First-principles data

1. Ni2AgCu3 (P4/mmm): r2SCAN meta-GGA K0 163 GPa
2. niobium(IV) oxide (NbO2) (I41/amd): DFT (PBEsol) K0 201 GPa; vs measured: NbO2 (tetragonal, I41/a): bulk modulus = 234.19 GPa (296 K, isothermal, Hill average from single-crystal constants, ultrasonic pulse)
3. Ca2SbH (P4/nmm): DFT (PBEsol) K0 45 GPa
4. tin dibromide (SnBr2) (P-3m1): rev-vdW-DF2 K0 16 GPa
5. Al5CoPd3Pt intermetallic (Pmm2): MACE-MPA-0 (machine-learned potential) K0 168 GPa
6. BeHg2SSe2 (Cmc21): DFT (PBEsol) K0 63 GPa
7. C4H12Br2CuN20 (P4nc): r2SCAN+D3(BJ) K0 18 GPa
8. Mg2AgGaTe3Se (Cm): r2SCAN meta-GGA K0 44 GPa
9. La2CoIr3B4C2 (C222): SevenNet-l3i5 (machine-learned potential) K0 215 GPa
10. Hg2SiTe4 (Aem2): PET-MAD-S 1.6 (machine-learned potential) K0 28 GPa
11. barium mercury silicide BaHgSi (P63/mmc): DFT (PBEsol) K0 49 GPa
12. LaIrSiP (P4/nmm): r2SCAN meta-GGA K0 115 GPa
13. Ca4Fe4P4CN3 (I4mm): DFT (PBEsol) K0 140 GPa
14. lutetium tantalum sulfide LuTaS4 (P2/m): HSE06+D3(BJ) K0 45 GPa
15. Ti4CoZn3 intermetallic (P4/mmm): DFT (PBEsol) K0 140 GPa
16. niobium cadmium gallium carbide Nb4CdGaC2 (P-6m2): PET-MAD-S 1.6 (machine-learned potential) K0 170 GPa
17. BaSr2Li4 intermetallic (Immm): PET-OMat-S (machine-learned potential) K0 11 GPa
18. Ca5O4Se (C2/m): SevenNet-l3i5 (machine-learned potential) K0 57 GPa
19. titanium(IV) oxide (TiO2) (P42/mnm), on the lattice of SnO2: r2SCAN meta-GGA K0 105 GPa; vs measured: unstrained TiO2 (rutile, P42/mnm): bulk modulus = 211 GPa
20. HgAl4As4Se (R3m): PET-OMAD-S+D3(BJ) (machine-learned potential) K0 69 GPa
21. calcium tungsten manganese phosphide CaWMnP2 (I-4m2): PET-OMat-S (machine-learned potential) (remark: doubtful: it relaxed to a cell whose proportions differ from the given one's by over 8%) K0 65 GPa
22. NiAgGa4 intermetallic (P4/mmm): SevenNet-l3i5 (machine-learned potential) (remark: doubtful: it relaxed to a cell whose proportions differ from the given one's by over 8%) K0 71 GPa
23. Sc2Au4Cd3 intermetallic (P-3m1): PET-MAD-S 1.6 (machine-learned potential) K0 84 GPa
24. CrNi2Al (Fm-3m): PET-OMat-S (machine-learned potential) (remark: doubtful: the cell is unstable against strain in DFT) K0 153 GPa
25. Au2NiSn intermetallic (P4/mmm): r2SCAN meta-GGA K0 123 GPa
26. CaAgZnSi2 (I-4m2): MACE-MPA-0 (machine-learned potential) K0 71 GPa
27. Nb8Mn intermetallic (I4/mmm): r2SCAN meta-GGA K0 182 GPa
28. platinum niobium sulfide Pt3Nb2S8 (P-3m1): PET-MAD-S 1.6+D3(BJ) (machine-learned potential) K0 23 GPa
29. SbSeCl (P63mc): r2SCAN+D3(BJ) K0 26 GPa
30. rock-salt zirconium(III) nitride (Fm-3m): PET-OMat-S (machine-learned potential) K0 239 GPa; vs measured: bulk modulus = 248 GPa
31. Sr2SeI2 (R-3m), on the lattice of Sr2TeI2: DFT-LDA K0 10 GPa
32. LiNGeO (R-3): MACE-MPA-0 (machine-learned potential) K0 49 GPa